Calculated properties

trigonal GeSe3Sn2 (space group No. 156) (ε_biax = +0.8% in the (11-20) plane) was studied in MACE-MPA-0 (machine-learned potential), where its lowest zone-centre optic mode frequency (negative when imaginary) equals 20.00 cm⁻¹.
Within MACE-MPA-0 (machine-learned potential), tetragonal Ag2RhTi (space group No. 139) is found to have a lowest zone-centre optic mode frequency (negative when imaginary) of 103.6 cm⁻¹.
scheelite lanthanum orthoniobate was studied in GGA-PBEsol, where its lowest zone-centre optic mode frequency (negative when imaginary) equals 78.83 cm⁻¹, its mean electronic dielectric constant ε∞ equals 4.768, its isotropically averaged refractive index n(λ → ∞) equals 2.184 and its ne − no equals -0.050. As measured, LaNbO4 (fergusonite, C2/c) has a refractive index of 2.094 (single crystal, middle principal value).
monoclinic MgNaO2Rb (space group No. 15) was studied in GGA-PBEsol, where its lowest zone-centre optic mode frequency (negative when imaginary) equals 53.68 cm⁻¹, its mean electronic dielectric constant ε∞ equals 3.103 and its isotropically averaged refractive index n(λ → ∞) equals 1.762.
monoclinic NiV4 (space group No. 12) (ε_biax = -1.5% in the (001) plane) was studied in PET-OMat-S (machine-learned potential), where its lowest zone-centre optic mode frequency (negative when imaginary) equals 133.2 cm⁻¹.
monoclinic dialuminum trisulfide (space group No. 12) was studied in vdW-DF, where its lowest zone-centre optic mode frequency (negative when imaginary) equals 59.75 cm⁻¹.
trigonal Co2Ge2Zn (space group No. 164) (in the unit cell of Co2SiGe2) was studied in GGA-PBEsol, where its lowest zone-centre optic mode frequency (negative when imaginary) equals 145.3 cm⁻¹.
Within HSE, orthorhombic Bi2Fe (space group No. 58) (remark: doubtful: the cell isn't fully relaxed) is found to have a lowest zone-centre optic mode frequency (negative when imaginary) of -83.16 cm⁻¹.
Within PET-OMat-S (machine-learned potential), NaCl-type chromium monocarbide (ε_biax = +1.6% in the (110) plane) is found to have a lowest zone-centre optic mode frequency (negative when imaginary) of 349.1 cm⁻¹.
Within HSE, cubic MgPdScSn (space group No. 216) is found to have a lowest zone-centre optic mode frequency (negative when imaginary) of 12.41 cm⁻¹.
hexagonal ScZr5 (space group No. 189) was studied in r²SCAN, where its lowest zone-centre optic mode frequency (negative when imaginary) equals 100.0 cm⁻¹.
Within r²SCAN, hexagonal KNbSe2 (space group No. 194) is found to have a lowest zone-centre optic mode frequency (negative when imaginary) of 40.52 cm⁻¹, a mean phonon thermal conductivity κph at a temperature of 300 K of 7.469 W/m-K, a phonon thermal conductivity κph in the plane normal to c at room temperature of 8.894 W/m-K, a phonon thermal conductivity along the c-axis at room temperature of 4.619 W/m-K and a κl,avg (300 K, no isotope scattering) of 7.707 W/m-K.
tetragonal B2HfIr2 (space group No. 139) (in the unit cell of HfCo2B2) was studied in MACE-MPA-0 (machine-learned potential), where its lowest zone-centre optic mode frequency (negative when imaginary) equals 132.6 cm⁻¹.
monoclinic O5SSrZn (space group No. 15) was studied in r2SCAN+D3(BJ)-ATM, where its lowest zone-centre optic mode frequency (negative when imaginary) equals -241.9 cm⁻¹, its mean electronic dielectric constant ε∞ equals 3.938 and its isotropically averaged refractive index n(λ → ∞) equals 1.984.
Within rVV10, trigonal ordered Ga0.5Al0.5Te0.125Se0.875 (space group No. 156) (uniaxial strain ε = -2% along [11-20]) is found to have a lowest zone-centre optic mode frequency (negative when imaginary) of 12.72 cm⁻¹.
trigonal Al3Pt2 (space group No. 164) was studied in HSE, where its lowest zone-centre optic mode frequency (negative when imaginary) equals 114.5 cm⁻¹.